Computed values

At the HSE06-D3//r²SCAN+rVV10 level, C₂H₆ adsorbed on α-cristobalite SiO₂(101) with 4.9 Si-CH₃ per nm² (molecular adsorption, coverage 0.61 nm⁻²) (remark: not checked against measurements) shows an adsorption energy (negative if bound) of -0.23 eV.